First-principles data

Q: What does LAK on r²SCAN geometries give for a Ga atom (bonded to 4 O; 3.99 Å from the defect) at interstitial H (charge +1; as a hydroxyl; nearest metals Zn at 2.4 Å, Zn at 2.5 Å, In at 2.6 Å, Ga at 2.9 Å and In at 3.0 Å) in InGaZnO4 quenched into the amorphous state at 3 K ps⁻¹ (remark: such values missed their lab check; a learned potential made the glass; includes a lasting rearrangement of the glass)?
A: The C_Q (e²qQ/h) of ⁷¹Ga is 14.7 MHz.